Compound & Space group & Case & Theory & Remark & Result \\
\hline
Rb4Y2CdHfO8 & C2/m & (20-1) surface & band alignment in G0W0 (on r2SCAN's bands) & about 2.6 eV less on a face of like energy & ionisation energy by G0W0 at the most stable face 4.95 eV; electron affinity by G0W0 -0.09 eV \\
La3Ni2PtAl3(21-30) surface & P-62m, #189 & spin-paired calculation & DFT (r2SCAN) & - & surface energy 1.18 J/m² \\